Computed values

We ran B3PW91 on cubic perovskite caesium calcium chloride and found that its volume is 32.6 Å³ per atom. We ran HSE03 on Ba<sub>3</sub>Bi<sub>2</sub>Ca<sub>3</sub>H<sub>3</sub>Sb in R32, rhombohedral (at a pressure of 4 GPa) and found that its volume is 26.4 Å³ per atom. When C<sub>2</sub>InPTi<sub>4</sub> in P-6m2, hexagonal is calculated with r2SCAN+SOC, the volume is 13.8 Å³ per atom. We ran PET-OMat-S (machine-learned potential) on intermetallic Zr<sub>2</sub>Co<sub>2</sub>Ag in Immm, orthorhombic ((001) in-plane biaxial strain of +1.5%, no out-of-plane cell relaxation) and found that its lowest optical phonon at the zone centre (negative if imaginary) is 101.9 cm⁻¹. When GeSiO4 in P21/c is calculated with PBEsol, the formation energy is -2.25 eV per atom. We ran HSE06+D3(BJ) on the strontium thorium bromide SrThBr<sub>6</sub> in C2/m, monoclinic (remark: without LO-TO splitting) and found that its highest zone-center phonon is 195 cm⁻¹. When Ga<sub>4</sub>InPSb<sub>4</sub> in I-4, tetragonal is calculated with optB86b-vdW, the formation energy is -0.14 eV per atom. When the indium gallium aluminum antimonide InGa<sub>2</sub>AlSb<sub>4</sub> in I-4, tetragonal is calculated with SOGGA, the volume is 29.8 Å³ per atom.